amorphous In-Zn mixed oxide with a molar In-to-Zn ratio of 2:1, O atom (bonded to 3 In and 1 Zn; 3.69 Å from the defect) at an O vacancy (charge +2; the missing O was bonded to 3 In; nearest metals In at 2.0 Å, In at 2.3 Å, Zn at 3.3 Å, In at 3.3 Å and In at 3.6 Å) by LAK on r2SCAN geometries (remark: such values missed their lab check; a learned potential made the glass; the structure isn't a minimum in HSE06; includes a lasting rearrangement of the glass) → quadrupole coupling C_Q of ¹⁷O -2.07 MHz
amorphous Ga-Zn mixed oxide with a molar Ga-to-Zn ratio of 1:2, Zn atom (neighbours O at 1.92, 2.01 and 2.02 Å; H at 1.74 Å; nearest metal Zn at 2.60 Å; 1.74 Å from the defect) at an O vacancy holding one H (charge -1; as H on metal; the missing O was bonded to 1 Ga and 3 Zn; nearest metals Zn at 1.3 Å, Ga at 1.7 Å, Zn at 2.0 Å, Zn at 2.1 Å and Zn at 3.2 Å) by HSE06 ΔSCF on r2SCAN geometries (remark: not checked against measurements; a learned potential made the glass; it may ionize in a larger cell; metals trap two of the electrons, and in HSE06 such forms are almost never as stable as charge +1; without the cell's charged background, about 0.2 eV higher per unit of positive charge) → core-level Zn 2p binding-energy shift (relative to its element's mean in the defect-free film) -0.22 eV
4H-SiC in P63mc, B on Si's site next to Ga on Si's site, 4H polytype, charge -1, spin 1/2, on the hexagonal site of Si and the hexagonal site of Si, about C1 symmetry, nucleus: C with 3 Si at 1.85 to 1.87 Å and 1 Ga at 1.98 Å, 3.29 Å from the atom with the most spin by DD-PBE0 on HSE06 geometries → isotropic ¹³C hyperfine coupling a 5.36 MHz, axial ¹³C hyperfine coupling b (A∥ = a + 2b) 7.02 MHz, net spin on the atom (in its Voronoi cell) 0.063 electrons
polar orthorhombic (Pca21) HfO2 with Gd on 6.25% of the cation sites and compensating vacancies on 1.56% of the O sites, (001) film biaxially strained by +2%, one Hf30Gd2O63 SQS, P reversal in 32 f.u., lowest path found, path unconstrained by r2SCAN+rVV10 (remark: not checked against measurements; the path passes a structure below both polar states; its saddle is one of uniform reversal) → switching barrier 12.1 meV per formula unit
tantalum disilicide (TaSi2) in P6222, V_Si–P complex, P coordination: 5 Ta + 7 Si by DFT-r2SCAN → vibrational energy ħω of P in the fixed host (lowest of three modes) 33 meV, vibrational energy ħω of P in the fixed host (middle of three modes) 33 meV, vibrational energy ħω of P in the fixed host (highest of three modes) 43 meV
monoclinic HfO2 in P21/c, Si on Hf's site next to Sr on Hf's site, charge -1, spin 1/2, about C1 symmetry, nucleus: Hf with 7 O at 2.01 to 2.33 Å, 2.1 Å from the atom with the most spin by PBEsol on HSE06 geometries (remark: this charge is never the stable one; the isotropic part lacks core polarization) → isotropic ¹⁷⁷Hf hyperfine coupling a -10.4 MHz, axial ¹⁷⁷Hf hyperfine coupling b (A∥ = a + 2b) 0.58 MHz
amorphous mixed oxide of indium, gallium and zinc in the atomic proportions 4:2:3, O atom (bonded to 2 In and 1 Zn; 2.87 Å from the defect) at an O vacancy holding one H (charge -1; as H on metal; the missing O was bonded to 2 In and 2 Zn; nearest metals In at 1.7 Å, In at 2.1 Å, Zn at 2.3 Å, Zn at 2.3 Å and In at 3.2 Å) by DFT-r2SCAN (remark: not checked against measurements; a learned potential made the glass; metals trap two of the electrons, and in HSE06 such forms are almost never as stable as charge +1; without the cell's charged background, about 0.2 eV higher per unit of positive charge; with the core hole its sign may differ) → initial-state O 1s binding-energy shift (relative to its element's mean in the defect-free film) -0.42 eV, initial-state O 1s binding-energy shift (relative to the same atom without the defect) -0.10 eV
bare anatase TiO2(101), surface Ti atom (bonded to 5 O, and to Cl of the adsorbate; 0.8 Å below the adsorbate-free surface's top heavy atom; one of 2 alike) beside intact adsorbed SiHCl3, coverage 0.86 per nm² by r2SCAN ΔSCF on r2SCAN+rVV10 geometries (remark: its lab check passed, but had no case like this; at best metastable, as a reacted form is lower; less sure for a transition metal in a compound) → core-level Ti 2p3/2 binding-energy shift (relative to the substrate's own line) -0.11 eV, initial-state part of the Ti 2p3/2 shift (relative to the substrate's own line) -0.33 eV, final-state (screening) part of the Ti 2p3/2 shift (relative to the substrate's own line) 0.22 eV
bare (110)-oriented surface of rutile-structured SnO2, O atom (in CHO2; bonded to C, and to Sn of the surface; one of 2 alike) of reacted HCOOH (split into CHO2 (on Sn) and H (on O)), 0.78 nm⁻² coverage by PBEsol ΔSCF on r2SCAN+rVV10 geometries (remark: its lab check passed, but had no case like this; other products may be lower) → core-level O 1s binding energy (from the vacuum level of the adsorbate-free surface, calibrated to one measured line) 538.77 eV, core-level O 1s binding-energy shift (relative to the substrate's own line) 1.94 eV
amorphous In-Ga-Zn oxide (In:Ga:Zn = 3:2:1), In atom (bonded to 6 O at 2.06 to 2.51 Å), defect-free, quenched sample 6 by r2SCAN with semicore states (remark: such values missed their lab check, which had only other elements; a learned potential made the glass) → quadrupole coupling C_Q of ¹¹⁵In -176 MHz
zinc-blende GaAs in F-43m, Zn on Ga's site next to interstitial Li, charge 0, C2v symmetry, local vibrational mode: the 2nd highest of 3 by DFT-r2SCAN → isotope shift of the harmonic wavenumber (⁶Li in place of ⁷Li at the defect's Li) 26.5 cm-1
HfO2/Si(001), Si dangling bond (backed by two Si and one O) with Sb in place of the Si (charge 0; 0.1 Å into the Si from the interface; nearest its centre are Sb at 0.0 Å, O at 2.0 Å and Si at 2.6 Å) in a stack by PBEsol on HSE06 geometries (remark: atoms' shifts narrowly missed their lab check; one small model of the interface) → initial-state O 1s binding-energy shift caused by the defect (mean over 2 atoms 3.8 Å from the defect's centre) 0.01 eV, initial-state Si 2p binding-energy shift caused by the defect (one atom 3.8 Å from the defect's centre) -0.01 eV, initial-state Si 2p binding-energy shift caused by the defect (one atom 3.9 Å from the defect's centre) -0.04 eV, initial-state Si 2p binding-energy shift caused by the defect (one atom 4.0 Å from the defect's centre) 0.01 eV, initial-state Hf 4f binding-energy shift caused by the defect (one atom 4.1 Å from the defect's centre) 0.01 eV, initial-state O 1s binding-energy shift caused by the defect (mean over 2 atoms 4.1 Å from the defect's centre) 0.00 eV
single free layer of graphene, one impact of a neutral 25 eV F atom, at normal incidence, lateral offsets 1.10 Å and 1.11 Å from two C atoms at the top, surface at 0 K by r2SCAN molecular dynamics (remark: not checked against measurements; one trajectory, not a mean) → kinetic energy of the transmitted F 3.30 eV, share of its energy that the transmitted F keeps 13.2 %, exit angle of the transmitted F (from the normal) 13 degrees, scattering angle of the transmitted F (from its incident direction) 13 degrees
monoclinic ZrO2 in P21/c, In on Zr's site by DFT-HSE06 (remark: a further charge may be stable; not checked against measurements) → highest stable charge 1 e, lowest stable charge -1 e
[RhCl(PF3)2]2 + N2H4 thermal ALD of Rh on an Rh(211) substrate, doses: 10 Pa for 2 s then 100 Pa for 10 s, with 5 s purges by a mean-field microkinetic model on rev-vdW-DF2 (worse than guessing on published processes) (remark: this model missed its lab check; every site acts as a step edge in the model) → highest temperature of the ALD window (scanned from 50 to 400 °C) 250 °C
amorphous In-Ga mixed oxide with a molar In-to-Ga ratio of 1:2, O atom (bonded to 2 In and 1 Ga; to 2 In and 2 Ga without the defect; 2.48 Å from the defect) at an O vacancy holding two H (charge +2; as one H on metal and a hydroxyl; the missing O was bonded to 2 Ga; nearest metals Ga at 1.8 Å, Ga at 2.0 Å, Ga at 2.7 Å, In at 3.3 Å and In at 3.5 Å) by DFT-r2SCAN (remark: not checked against measurements; a learned potential made the glass; without the cell's charged background, about 0.2 eV higher per unit of positive charge; with the core hole its sign may differ) → initial-state O 1s binding-energy shift (relative to its element's mean in the defect-free film) -0.22 eV, initial-state O 1s binding-energy shift (relative to the same atom without the defect) -0.18 eV
(0001)-cut slab of B4 (wurtzite, P63mc) AlN with 2 cationic layers and vacuum on both sides, 2×2 in-plane supercell, A = 33 Å², 3 OH⁻ added to the positive termination and an equal number of H⁺ to the negative one by PBEsol on r2SCAN+rVV10 geometries (remark: not checked against measurements; it may have no barrier to the lower form; rough, as the bare film leaves this phase; only metastable) → energy change from the bare film (per pair of charges put on the faces, taking up H2O, negative if favorable) -1.871 eV
hydroxylated α-cristobalite SiO2(101) (single silanols, 4.9 OH/nm²), C atom (in C2H6Ga; bonded to 2 H, C and Ga) of the adsorbed product of the step O-GaEt2* → O-GaHEt* + CH2=CH2 (earlier: GaEt3 binds at O-H and loses Et as C2H6), 0.61 nm⁻² coverage by PBEsol ΔSCF on r2SCAN+rVV10 geometries (remark: not checked against measurements; the product may have lower forms) → core-level C 1s binding-energy shift (relative to C bonded to 2 H, C and Ga in gaseous GaEt3) 0.03 eV
elementary step CH2OH* + * → CHOH* + H* on NiAl(100) with Al termination by rev-vdW-DF2 (remark: this method missed its lab check) → activation barrier from the adsorbed reactant 1.50 eV
amorphous mixed oxide of indium, gallium and zinc in the atomic proportions 1:1:4, Zn atom (bonded to 4 O; 2.48 Å from the defect) (the lower in coupling of 2 such) at interstitial H (charge -1; as a hydroxyl; nearest metals Zn at 2.5 Å, Zn at 2.5 Å, Zn at 2.5 Å, Zn at 2.8 Å and Ga at 3.2 Å) by HSE06 on r2SCAN geometries (remark: such values missed their lab check; a learned potential made the glass; it may ionize in a larger cell; metals trap two of the electrons, and in HSE06 such forms are almost never as stable as charge +1) → quadrupole coupling C_Q of ⁶⁷Zn -16.8 MHz
bare Ta(110), ordered monolayer of the carboxylic acid C12H24O3 (R-COOH → RCOO* + ½ H2, R = 11-hydroxyundecyl), 4.35 molecules per nm², 1 per cell by BEEF-vdW on rev-vdW-DF2 geometries (remark: not checked against measurements; a carboxylate has bent over, and binds through its carbon too) → reaction energy per molecule (from the uncoated surface and the gas, negative if favourable) -3.61 eV
second transition state for cleavage of the Si-N bond in the silicon nitride cluster model Si(NH2)2(OH)-NHSiH3 by aqueous OH⁻, 6 further explicit waters, etchant at 1 mol/L, associative path; at this point: H transfer by B3LYP-D4/C-PCM → Si-N distance (bond to the leaving group) 1.769 Å, magnitude of the imaginary frequency 788 cm-1
transition state for the gas-phase abstraction reaction Hf(CH3O)4 + F → Hf(CH3O)3(HCHO) + HF, via the spin-doublet route by ωB97X-D3(BJ) → magnitude of the imaginary frequency 418 cm-1, Hf-F distance (additional bond between the two reactants) 2.16 Å, Hf-F Mayer bond order (additional bond between the two reactants) 0.48, total Hirshfeld charge on the first reactant's atoms 0.21 e, net spin population on the first reactant's atoms 0.90
bare (100)-oriented TiN surface, ordered monolayer of the carboxylic acid C12H24O3 (R-COOH → RCOO* + ½ H2, R = 11-hydroxyundecyl) by rev-vdW-DF2 (remark: not checked against measurements; a small difference, which magnifies errors) → reaction energy per added molecule (on going from 3.20 to 3.74 per nm², negative if favourable) -3.4 eV, reaction energy per added molecule (on going from 3.74 to 4.48 per nm², negative if favourable) -3.4 eV
SiHCl3(ads) → SiHCl2(ads) + Cl(ads) on Mo3Si(110) (Si termination, F precoverage 14.8 nm⁻²), 1.35 nm² surface supercell by harmonic transition-state theory on r2SCAN+rVV10//rev-vdW-DF2 (remark: the same calculation in rev-vdW-DF2 missed its lab check on clean surfaces' barriers; the surface itself rearranges; the layer rearranges into a lower form than its reference; the layer has a lower arrangement that the search missed; the barrier may be too high, as the path starts above the reactants' lowest state; counts from the reactant's rearranged layer; the top may be too high, as its layer is in a higher form than the reactant's; may include a further rebuilding of the surface; a lower path may have been missed) → log10 of the forward rate constant in s⁻¹ (200 °C) -24.3, log10 of the forward rate constant in s⁻¹ (300 °C) -18.1, log10 of the forward rate constant in s⁻¹ (400 °C) -13.7
conversion of adsorbed Ru(acac)2(CO)2 into adsorbed Ru(acac)2(CO) plus adsorbed CO on Ru(0001) covered beforehand with 12.6 Si per nm², 1.59 nm² cell, acac: acetylacetonate by harmonic transition-state theory on r2SCAN+rVV10//rev-vdW-DF2 (remark: the same calculation in rev-vdW-DF2 missed its lab check on clean surfaces' barriers; the surface itself rearranges; an adsorbed state may be short-lived; the layer has a lower arrangement that the search missed; the search may have missed a lower arrangement of the layer; DFT didn't follow the whole path; may be too fast, as any rise to the separated fragments isn't counted) → log10 of the forward rate constant in s⁻¹ (200 °C) 0.3, log10 of the forward rate constant in s⁻¹ (300 °C) 2.3, log10 of the forward rate constant in s⁻¹ (400 °C) 3.7
gallium nitride (GaN) in F-43m, tensile loading in the [100] direction, uniaxial stress state by HSE06 on r2SCAN geometries (remark: past the first instability in r2SCAN; on a coarse k-mesh that may miss the band edges) → band gap (at r2SCAN's highest stress) 0.00 eV
amorphous In-Ga-Zn oxide (In:Ga:Zn = 2:1:3), O atom (neighbours Zn at 2.02 Å (which has 4 O), Zn at 2.04 Å (4 O), In at 2.12 Å (5 O), Zn at 2.21 Å (5 O); 2.69 Å from the defect) at an O vacancy (charge +2; the missing O was bonded to 2 In and 1 Zn; nearest metals Zn at 2.1 Å, In at 2.2 Å, In at 2.3 Å, In at 3.3 Å and Zn at 3.5 Å), 1 eV broadening, energy scale calibrated to ZnO's measured peak by r2SCAN with a full core hole (remark: such values missed their lab check; a learned potential made the glass) → onset of the O K-edge absorption (where the cross-section reaches 0.25 Mb) 531.25 eV, centroid of the O K-edge absorption (over 528 to 548 eV) 538.46 eV, peak energy of the O K-edge absorption (1st of 2 peaks) 533.9 eV, peak energy of the O K-edge absorption (2nd of 2 peaks) 539.8 eV
ZB indium phosphide, Si_{P} defect, charge -1, Td symmetry, local vibrational mode: the only one, 3-fold degenerate by DFT-r2SCAN → share of the mode's kinetic energy (on the defect's Si) 0.71, share of the mode's kinetic energy (on an In 2.53 Å from the defect's Si, the highest in share of 4 such) 0.03, share of the mode's kinetic energy (on an In 2.53 Å from the defect's Si, the 2nd highest in share of 4 such) 0.03, share of the mode's kinetic energy (on an In 2.53 Å from the defect's Si, the 3rd highest in share of 4 such) 0.03, share of the mode's kinetic energy (on an In 2.53 Å from the defect's Si, the 4th highest in share of 4 such) 0.03
pristine (111) facet of bixbyite-phase Y2O3, etch step CH3Cl(g) → CH3 (on 1 O) + Cl (on 3 Y) (CH3Cl breaking its C-Cl bond), 1.94 nm² supercell by HSE06-D3(BJ)//r2SCAN+rVV10 (remark: not checked against measurements; a lower path may exist) → activation barrier (from the adsorbed state) 1.64 eV, transition-state energy (relative to the separated reactants) 0.72 eV, reverse barrier 3.99 eV
a Ga vacancy with added 3 H near the interface of amorphous SiO2 on amorphous InGaZnO4, 2.6 Å into the amorphous InGaZnO4 from interface 1 by DFT-r2SCAN (remark: one site in one model; includes a wider rearrangement of the stack; not checked against measurements) → passivation reaction energy (negative if exothermic) exchanging atoms with H2 molecules (Fermi level at mid-gap of amorphous InGaZnO4) -6.59 eV
bare Re(0001) surface, ordered monolayer of the amine C18H39N (R-NH2 → RNH2*, R = octadecyl), molecules packed at 5.08 per nm², 1 to a cell by BEEF-vdW on rev-vdW-DF2 geometries (remark: not checked against measurements) → reaction energy per molecule (from the uncoated surface and the gas, negative if favourable) -1.40 eV, work function of the uncoated surface 5.23 eV